Simulation summary

When Li2InGaO4 (I-4) is calculated with DFT-r2SCAN, the calculated band-gap energy is 2.85 eV.
When WPdNi₄ (F4̄3m) is calculated with DFT-PBEsol, the polarization-averaged intraband plasma energy is 2.478 eV, the ρ0λ averaged over transport directions is 17.99 10⁻¹⁶ Ω m², the Poisson's ratio νH in the Hill approximation is 0.297, the longitudinal sound speed in the polycrystalline material is 5.906 km/s, the transverse acoustic velocity vT in polycrystalline form is 3.172 km/s and the elastic Debye temperature θD is 465.0 K.
We ran MACE-MPA-0 (machine-learned potential) on TiMo₂Pt (F4̄3m) and found that its formation energy is -0.25 eV per atom.
When scheelite-type CaMoO4 (I41/a) (-1.5% uniaxial strain along [110]) is calculated with PET-OMAD-S (machine-learned potential), the wavenumber of the lowest-lying optical phonon at the Brillouin zone centre (negative if imaginary) is 102.7 cm⁻¹.
We ran DFT-PBEsol on AgHg₂GaSe₂S₂ (Cm) (remark: without LO-TO splitting) and found that its maximum zone-center phonon frequency (no LO-TO splitting) is 325 cm⁻¹.
We ran HSEsol on ThCr2Si2-type GdIr₂Si₂ (+2% biaxial strain in the (001) plane, other dimensions held) and found that its electronic density of states near the Fermi level (within about 0.4 eV) is 0.246 states/eV per atom, its max. atomic spin moment ms is 7.137 μ_B, its total energy per atom referenced to zero strain is 19.78 meV/atom and its average in-plane stress (σxx + σyy)/2 (tensile > 0) is 9.335 GPa.
We ran r2SCAN-L on BaCaMg₂In₂ (P3̄m1) and found that its electronic density of states near the Fermi level (within about 0.2 eV) is 0.557 states/eV per atom.
When PtPdAgIn (Pmmm) is calculated with optB88-vdW, the mean atomic volume is 17.1 Å3/atom.